With PBE0-D3(BJ)/SMD//B3LYP-D4, we obtain for aqueous-phase rupture of the Si–O linkage by H2O in hafnium silicate modeled as the cluster SiF3-OHf(OH)3 (pure water, 3 explicit water molecules added, via the associative pathway) (remark: this method missed its lab check; includes the metal's uptake of water; the metal may hold too few waters; forms with a further bridge, which can be much lower, were left out) a Gibbs energy of the third intermediate relative to the separated reactants (adduct, 25 °C) of -13.2 kJ/mol, a Gibbs energy of the fourth intermediate relative to the separated reactants (adduct, 25 °C) of -4.8 kJ/mol, a Gibbs energy of the fifth transition state relative to the separated reactants (Si-O breaks, 25 °C) of 9.0 kJ/mol and a Gibbs energy of the product complex relative to the separated reactants (25 °C) of -32.3 kJ/mol.